Zr2RuAl3 [R-3m] was studied in r2SCAN, where its average Bader volume per Zr atom equals 16.0 Å^3, its average Bader volume per Ru atom equals 30.2 Å^3 and its average Bader volume per Al atom equals 13.4 Å^3.
orthorhombic ThPu$_2$N$_4$ (thorium plutonium nitride) [Cmcm] was studied in r2SCAN, where its Th 6d partial density of states at the Fermi level per eV per Th atom equals 0.021, its Th 5f partial density of states at the Fermi level per eV per Th atom equals 0.018, its Pu 6d partial density of states at the Fermi level per eV per Pu atom equals 0.025, its Pu 5f partial density of states at the Fermi level per eV per Pu atom equals 0.31 and its N 2p partial density of states at the Fermi level per eV per N atom equals 0.041.
Within r2SCAN, CrTa6C3S6 [C2/m] is found to have a plasma energy of 2.94 eV, an rms band velocity at the Fermi level of 4.49 ×10⁵ m/s, a ρ$_0$ × λ of 27.4 ×10⁻¹⁶ Ω m², a minimum unscreened plasma frequency of 1.43 eV, a ħω_p (max) of 3.49 eV and a resistivity–mean free path product along the best axis of 19.9 ×10⁻¹⁶ Ω m².
hexagonal ScCo$_6$Si$_6$ (scandium cobalt silicide) [P6/mmm] was studied in r2SCAN, where its Sc 3d partial density of states at the Fermi level per eV per Sc atom equals 0.36, its Co 3d partial density of states at the Fermi level per eV per Co atom equals 0.40 and its Si 3p partial density of states at the Fermi level per eV per Si atom equals 0.12.
Within r2SCAN, orthorhombic intermetallic Ho$_5$Pt$_4$ [Pnma] is found to have a holmium 5d occupation number per atom of 2.0, an occupied Ho 5d band centre relative to E$_F$ of -2.87 eV, a platinum 5d occupation number per atom of 9.0 and an occupied Pt 5d band centre relative to E$_F$ of -3.74 eV.
La2Cu5Ga3 [Ibam] was studied in r2SCAN, where its calculated energy gap equals 0.0 eV.
Within r2SCAN, monoclinic intermetallic Pd$_4$AuSn [C2/m] is found to have a tin electric field gradient (V$_{zz}$) of 7.81 ×10²¹ V/m² and a tin electric field gradient (EFG) asymmetry parameter of 0.34.
CoNi3 [I4/mmm] was studied in r2SCAN, where its interband contribution to ε$_2$ at 0.5 eV equals 53, its interband contribution to ε$_2$ at 0.75 eV equals 54, its interband contribution to ε$_2$ at 1 eV equals 32, its interband contribution to ε$_2$ at 1.25 eV equals 28, its interband contribution to ε$_2$ at 1.5 eV equals 28 and its interband contribution to ε$_2$ at 2 eV equals 25.
monoclinic Nd$_2$PmIn$_3$Te$_6$ (neodymium promethium indium telluride) [C2/m] was studied in HSE06 (remark: 4f levels left out), where its calculated energy gap equals 0.1 eV.
Within r2SCAN, tetragonal ordered Sn$_{0.75}$Ge$_{0.25}$ [P$\bar{4}$m2] is found to have a reflectivity for light of wavelength 450 nm of 47 %, a reflectivity for light of wavelength 550 nm of 42 %, a reflectivity for light of wavelength 633 nm of 42 % and a reflectivity for light of wavelength 650 nm of 43 %.
Within r2SCAN, tetragonal Ti$_2$GaSb$_3$ (titanium gallium antimonide) [P$\bar{4}$m2] is found to have an occupied Sb 5s band centre relative to E$_F$ of -9.39 eV, an antimony 5p occupation number per atom of 3.4 and an occupied Sb 5p band centre relative to E$_F$ of -3.09 eV.
Within r2SCAN, hexagonal Ba$_3$SrTa$_2$O$_9$ (barium strontium tantalum oxide) [P6$_3$/mmc] is found to have a Ta quadrupolar coupling magnitude of 1093 MHz and a position of the highest-frequency peak in the tantalum NQR spectrum of 234 MHz.
Within r2SCAN, tetragonal MgHfMoO$_6$ (magnesium hafnium molybdenum oxide) [P4$_2$nm] is found to have a hafnium 5d occupation number per atom of 1.6, a hafnium 5d band centre (filled states only, valence band top at zero) of -3.59 eV, a molybdenum 4d occupation number per atom of 3.3, a molybdenum 4d band centre (filled states only, valence band top at zero) of -4.70 eV, an oxygen 2p occupation number per atom of 4.9 and an oxygen 2p band centre (filled states only, valence band top at zero) of -2.62 eV.
Within r2SCAN+rVV10, tetragonal HgInAlSe$_4$ (mercury indium aluminum selenide) [I$\bar{4}$] is found to have a calculated direct band gap of 1.38 eV and a calculated band gap including spin-orbit coupling of 1.27 eV.
monoclinic RbBiGeS$_4$ [P2$_1$/c] was studied in r2SCAN shifted to the HSE06 gap + spin-orbit coupling, where its calculated optical absorption onset relative to E$_g$ equals 0.14 eV, its photon energy hν at the 10 per micron onset of direct absorption equals 2.60 eV, its direct-transition absorption coefficient α(589 nm) equals 0.00 per μm and its photovoltaic efficiency limit of a 0.5 μm film from direct optical transitions equals 14.1 %.
Within r2SCAN+U, monoclinic La$_2$AcPuO$_8$ (lanthanum actinium plutonium oxide) [P2/m] is found to have a shortest Pu–O bond length of 1.93 Å, a shortest La–O bond length of 2.35 Å and a shortest Ac–O bond length of 2.47 Å.